{"formula": "Li3TbP2", "sg": "P-3m1", "xc": "HSE06, without spin-orbit coupling", "remark": "4f levels left out", "calculated bandgap of the photodiode absorber [eV]": 0.73}
{"formula": "YSc3S6", "sg": "P2_1/m", "xc": "HSE06, with r2SCAN's spin-orbit correction", "calculated bandgap of the photodiode absorber [eV]": 1.53}
{"formula": "hexagonal YGaO3", "sg": "P6_3cm", "xc": "HSE06, with r2SCAN's spin-orbit correction", "calculated bandgap of the photodiode absorber [eV]": 4.76}
{"formula": "GeSiS3", "sg": "C2/m", "xc": "HSE06, with r2SCAN's spin-orbit correction", "calculated bandgap of the photodiode absorber [eV]": 2.42}